{"formula": "Ni₃Cu", "sg": "P4/mmm, #123", "case": "(110) surface, slab thickness = 3.5 Å", "xc": "r2SCAN", "surface energy per unit area [J m-2]": 2.34}
{"formula": "Tl₂MnCl₂Br₄", "sg": "I4/mmm, #139", "xc": "r2SCAN", "conduction-band effective mass [mₑ]": 0.55}
{"formula": "CaYAgIn", "sg": "F-43m, #216", "case": "neutral missing Ag atom (VAg), 32-atom supercell, referenced to the pure elements", "xc": "PET-OMat-S (machine-learned potential)", "E_form [eV]": 1.20}
{"formula": "CaMg₄Ge₃", "sg": "P4/mmm, #123", "xc": "HSE03", "density of states within about 0.4 eV of the Fermi energy [states/eV per atom]": 0.153}